First-principles data

With HSE06 hybrid DFT, we obtain for monoclinic Nb5W in C2/m a wavenumber of the lowest-lying optical phonon at the Brillouin zone centre (negative if imaginary) of 128.1 cm^-1.
With HSE06 hybrid DFT, we obtain for monoclinic Tl2YLaTeS3 in Pm a theoretical band gap of 2.1 eV.